Simulation summary

With GGA-PBEsol, we obtain for the band of the Si-O stretch of OH bonded to Si (mixed with the motion of the slab's own bonds; the lower in wavenumber of 2 such; one mode per cell) at the reacting site before the step O-H* + SiCl4 → O-SiCl3* + HCl on OH-terminated amorphous SiO2 (4.1 OH nm⁻²) (1.5 nm² surface cell) (remark: not checked against measurements; one small patch, and a learned potential made the glass; less sure, as it couples to atoms that were held) an infrared intensity per cell for polarization perpendicular to the surface of 6.9 km/mol.
With GGA-PBEsol, we obtain for the band of the Ge-Cl stretch of Cl bonded to Ge (one mode per cell) at the reacting site after the step SiH2Cl2(g) → SiH2Cl* + Cl* (at neighbouring atoms of two dimers in one row (bare Ge and bare Ge)) on Si(001)-(2×1) slab with the remaining surface sites passivated by hydrogen (2.4 nm² surface cell) (remark: not checked against measurements; the product may have lower forms; rough, from few k-points) an IR band intensity per simulation cell (sum over both field directions parallel to the surface) of 9.2 km/mol.
Calculations on the band of the O-H stretch of hydrogen-bonded OH bonded to two Al (2 modes per cell) at the reacting site before the step O-H* + HfI4 → O-HfI3* + HI on hydroxylated alpha-Al2O3 (0001) carrying 15.3 × 10¹⁴ bridging OH/cm² (1.4 nm² surface cell) with GGA-PBEsol (remark: not checked against measurements) yield an infrared intensity per cell for polarization perpendicular to the surface of 0.6 km/mol.
Calculations on the band of the rock of NH2 bonded to Si (9 modes per cell) on β-Si3N4(0001) covered with NH2 (6.0 nm⁻²) and NH (6.0 nm⁻²) (1.5 nm² surface cell) with r²SCAN+rVV10 (remark: not checked against measurements) yield an infrared intensity per cell for polarization perpendicular to the surface of 0.1 km/mol.
Calculations on the band of the rock of CH3 bonded to N (the 2nd highest in wavenumber of 3 such; 3 modes per cell) at the reacting site after the step O-H* + Hf(NMe2)4 → O-Hf(NMe2)3* + HNMe2 on dimerized Ge(100)-(2×1) slab with one Ge–OH and one Ge–H bond per dimer (all Ge–OH on the same side of the row) (1.3 nm² surface cell) with GGA-PBEsol (remark: not checked against measurements; the product may have lower forms) yield an infrared intensity per cell for polarization perpendicular to the surface of 1.9 km/mol.
Calculations on the band of the O-H stretch of hydrogen-bonded OH bonded to three La (one mode per cell) on hexagonal La2O3(0001) hydroxylated to 10.0 OH groups per nm² (1.2 nm² surface cell) with r²SCAN+rVV10 (remark: not checked against measurements; one of several forms of this termination) yield an infrared intensity per cell for polarization perpendicular to the surface of 15 km/mol.
With rev-vdW-DF2, we obtain for the band of the bend of GaH bonded to three N (mixed with the wag of H bonded to two Ga; 2 modes per cell) at the reacting site after the step H2(g) → H* + H* (at an adatom and the nearest rest atom (bare Ga and bare Ga)) on clean GaN(0001)-2×2 with Ga adatoms (1.0 nm² surface cell) (remark: not checked against measurements; the product may have lower forms; less sure, as it couples to atoms that were held) an infrared intensity per cell for polarization perpendicular to the surface of 0.0 km/mol.
Calculations on the band of the torsion of OH bonded to Hf (mixed with the motion of the slab's own bonds; one mode per cell) at the reacting site before the step O-H* + WF6 → O-WF5* + HF on hydroxylated (-111) surface of monoclinic HfO2 with 2.3 terminal OH/nm² and 2.3 bridging OH/nm² (1.3 nm² surface cell) with GGA-PBEsol (remark: not checked against measurements; less sure, as it couples to atoms that were held; rough, from few k-points) yield an IR band intensity per simulation cell (sum over both field directions parallel to the surface) of 200 km/mol.